Calculated properties

With GGA-PBE, we obtain for Co2WMoO8 in P2 (-3.6% axial strain in the [100] direction) a total magnetic moment per atom of 0.5 μB per atom.
With BLYP, we obtain for Co2InCu in Cm (constrained to the Co2AgCu lattice) a total magnetic moment per atom of 0.6 μB per atom.